Calculated properties

DFT (r2SCAN) run on ZrAg2Cd [Fm-3m] finished: shear modulus = 35 GPa, Young's modulus = 95 GPa
DFT (r2SCAN) run on LiYSn [P63/mmc] finished: shear modulus = 48 GPa, Young's modulus = 112 GPa
r2SCAN+U run on CoAsO4 [#14], no spin finished: shear modulus = 141 GPa, Young's modulus = 355 GPa
DFT (r2SCAN) run on Eu2RuRh4B4 [#69] finished: shear modulus = 92 GPa, Young's modulus = 236 GPa
DFT (r2SCAN) run on ScPt2Ge [#62] finished: shear modulus = 55.4 GPa, Young's modulus = 149 GPa
r2SCAN+rVV10 run on SiP [P63/mmc] finished: shear modulus = 30.1 GPa, Young's modulus = 72.7 GPa
DFT (r2SCAN) run on TiNiAs [#189] finished: shear modulus = 87 GPa, Young's modulus = 223 GPa
DFT (PBE) run on Ti2NbMo [#225] finished: shear modulus = 9 GPa, Young's modulus = 25 GPa